First-principles data

According to revPBE, tetragonal HfMoSe₅ (#107) has a DOS near E_F (about ±0.2 eV) of 0.623 states/eV per atom.
According to MS2, trigonal In₂GaAlSb₄ (#156) (remark: doubtful) has a DOS near E_F (about ±0.2 eV) of 0.020 states/eV per atom.
Measurements on VN (Fm-3m) find a shear modulus of 159 GPa (isotropic average). Measurements on VN (NaCl type, Fm-3m) find a Young's modulus of 357 GPa. According to r2SCAN meta-GGA, hexagonal vanadium(III) nitride (#194) has a DOS near E_F (about ±0.2 eV) of 0.511 states/eV per atom, a Hill-averaged shear modulus G_H of 219.7 GPa, a Hill-averaged Young's modulus of 542.7 GPa, an elastic stiffness coefficient c11 of 521.8 GPa, an elastic stiffness coefficient c12 of 224.8 GPa and an elastic stiffness coefficient c13 of 201.1 GPa.
At the PBE+SOC level, hexagonal diamond elemental tin (remark: doubtful) shows a DOS near E_F (about ±0.2 eV) of 0.047 states/eV per atom.
At the DFT (PBE) level, rhombohedral Zr₄CN₃ (#166) (-0.75% biaxial strain in the (10-10) plane) shows a DOS near E_F (about ±0.2 eV) of 0.292 states/eV per atom.
According to MS2, rhombohedral AuSbS₂ (#166) has a DOS near E_F (about ±0.2 eV) of 0.278 states/eV per atom and a mean Fermi speed of 6.949 10⁵ m/s.
According to DFT (PBEsol), monoclinic Ru₂Rh (#15) (-1.2% uniaxial strain along [001]) has a DOS near E_F (about ±0.2 eV) of 0.866 states/eV per atom.
According to DFT (PBEsol), cubic triiron silicide (#221) has a DOS near E_F (about ±0.2 eV) of 0.878 states/eV per atom, a mean Fermi speed of 2.179 10⁵ m/s, a DOS spin polarization near E_F of -50.08 %, an elastic stiffness coefficient c11 of 245.5 GPa, an elastic stiffness coefficient c12 of 190.7 GPa and an elastic stiffness coefficient c44 of 128.2 GPa.